Calculated properties

At the dielectric-dependent PBE0 level, InP with an a-Hf0.8Ba0.2O1.8 overlayer (remark: a learned potential made the glass; this method failed its lab check) shows a calculated energy gap of the insulator of 6.157 eV.
According to dielectric-dependent PBE0, MoS2 monolayer with an a-Si0.6Ga0.4O1.8 overlayer (remark: a learned potential made the glass; this method failed its lab check) has a calculated energy gap of the insulator of 7.315 eV.
At the dielectric-dependent PBE0 level, Ge with an a-Al0.7Si0.3O1.65 overlayer (remark: a learned potential made the glass; this method failed its lab check) shows a calculated energy gap of the insulator of 7.865 eV.
According to dielectric-dependent PBE0, amorphous Al0.6Nd0.4O1.5 on Si (remark: a learned potential made the glass; this method failed its lab check; 4f levels left out) has a calculated energy gap of the insulator of 6.348 eV.
At the dielectric-dependent PBE0 level, InGaAs2 with an a-La0.5Ta0.5O1.71N0.19 overlayer (remark: a learned potential made the glass; this method failed its lab check) shows a calculated energy gap of the insulator of 4.931 eV.
At the dielectric-dependent PBE0 level, GaN with an a-LaTaO4 overlayer (remark: a learned potential made the glass) shows a calculated energy gap of the insulator of 5.796 eV.
At the dielectric-dependent PBE0 level, 4H-SiC with an a-La0.8Si0.2O1.6 overlayer (remark: a learned potential made the glass) shows a calculated energy gap of the insulator of 5.835 eV.
According to dielectric-dependent PBE0, GaN with an a-Zr0.9Sc0.1O1.95 overlayer (remark: a learned potential made the glass) has a calculated energy gap of the insulator of 5.620 eV.
At the dielectric-dependent PBE0 level, 4H-SiC with an a-ErYO3 overlayer (remark: a learned potential made the glass; 4f levels left out) shows a calculated energy gap of the insulator of 5.421 eV.
According to dielectric-dependent PBE0, Si with an a-Ba0.8Nb0.2O1.3 overlayer (remark: a learned potential made the glass; this method failed its lab check) has a calculated energy gap of the insulator of 4.612 eV.
According to dielectric-dependent PBE0, amorphous Zr1O1.45N0.36 on Si (remark: a learned potential made the glass; this method failed its lab check) has a calculated energy gap of the insulator of 4.139 eV.
At the dielectric-dependent PBE0 level, 4H-SiC with an a-Y0.7Ta0.3O1.8 overlayer (remark: a learned potential made the glass) shows a calculated energy gap of the insulator of 5.874 eV.
At the dielectric-dependent PBE0 level, GaN with an a-Ba0.7Si0.3O0.95N0.24 overlayer (remark: a learned potential made the glass) shows a calculated energy gap of the insulator of 3.914 eV.
At the dielectric-dependent PBE0 level, amorphous Si0.6Zr0.4O2 on Ge (remark: a learned potential made the glass; this method failed its lab check) shows a calculated energy gap of the insulator of 7.749 eV.
According to dielectric-dependent PBE0, 4H-SiC with an a-Ho0.6Sc0.4O1.5 overlayer (remark: a learned potential made the glass; 4f levels left out) has a calculated energy gap of the insulator of 5.839 eV.
At the dielectric-dependent PBE0 level, amorphous Ca0.7Si0.3O1.11N0.12 on InP (remark: a learned potential made the glass; this method failed its lab check) shows a calculated energy gap of the insulator of 5.058 eV.